Calculated properties

When substitutional aluminum on the germanium site (Al_Ge) in Y3CuGeSe7 (space group P6_3, No. 173) (in the growth that favours it most) is calculated with r2SCAN with HSE06 band edges, the formation energy in the 0 charge state with the Fermi level at the valence band maximum is 1.24 eV and the formation energy in the -1 charge state with the Fermi level at the valence band maximum is 1.28 eV.
When the hydrogen interstitial (H_i) in smirnite (Bi2O2(TeO3)) is calculated with HSE06 (remark: further charges may be stable), the (1+/1-) charge transition level above the VBM is 3.04 eV and the (1+/1-) charge transition level below the CBM is 0.11 eV.
When Co3Sn2(100) (space group Pnma, No. 62) (top layer Sn, then Co) is calculated with r2SCAN, the γ_surf is 1.27 J m-2.
We ran HSE06 on a boron–nitrogen defect pair (B_Ga–N_As) in gallium arsenide and found that its binding energy E_b (B_Ga (q = 0) + N_As (q = 0) → (B_Ga-N_As) (q = 0), energy released on pairing) is -0.63 eV.